## m-HfO2, Te dopant on an O site, charge +1, spin 1/2, on the O site with 3 Hf at a mean 2.08 Å, about C1 symmetry, nucleus: O with 4 Hf at 2.17 to 2.26 Å, 2.85 Å from the atom with the most spin
r2SCAN on HSE06 geometries results
remark: this charge is never the stable one; in a test radical the isotropic part was over 25% off the all-electron value
a_iso(¹⁷O): -34.5 MHz
A_dip(¹⁷O) (A∥ = A_iso + 2A_dip): -8.33 MHz

## zinc-blende GaAs, As-on-Ga antisite defect paired with a Sn dopant on a Ga site, charge 0, spin 1/2, about Cs symmetry, nucleus: As with 4 Ga at 2.44 to 2.45 Å, 5.57 Å from the atom with the most spin, mean of 2 alike
HSE06 results
remark: the isotropic part lacks core polarization; in a test radical the isotropic part was over 25% off the all-electron value
⁷⁵As hyperfine principal component A1 (ordered by increasing magnitude): 47.4 MHz
arsenic-75 hyperfine tensor eigenvalue with the middle absolute value: 48.5 MHz
⁷⁵As A-tensor principal value A3 (ordered by increasing magnitude): 60.4 MHz